At the SevenNet-0 (machine-learned potential) level, CdSc2O4 [Fd-3m, No. 227] shows a volume of 13.4 Å³ per atom.
According to PBE+U, Cs4MnNi3F12 [R-3m, No. 166] has a unit-cell parameter a of 6.231 Å and a cell parameter along the c axis of 30.09 Å.
According to SCAN, γ-TaNO (remark: doubtful: it includes the strain energy of another functional's geometry) has a formation energy of -2.13 eV/atom.
According to r²SCAN+rVV10, PbCdS2 [I4/mcm, No. 140] has a formation energy of -0.66 eV/atom.
According to LDA, BaPbSn2O6 [P4/mmm] has a volumetric mass density of 8.345 g/cc, a mean NN distance of 2.198 Å, a unit-cell parameter a of 4.072 Å, a cell parameter along the c axis of 8.135 Å and an average nearest-neighbor distance at the 6-coordinate Sn site of 2.035 Å.
In experiments on unstrained SrSnO3 (Pnma), the static permittivity is 12 (ceramic). According to PBEsol, SrSnO3 (strontium stannate) [Imma, No. 74] (-4.5% (001) biaxial strain, out-of-plane dimension fixed) has a static relative permittivity of 14.3.
At the PBEsol level, MgZn5O6 [P3m1, No. 156] (+1% uniaxial strain parallel to [1-100]) shows a theoretical smallest valence-to-conduction band gap at the same k-point of 0.954 eV.
At the r²SCAN level, NbSiC2 [P3m1, No. 156] shows a formation energy of -0.12 eV/atom.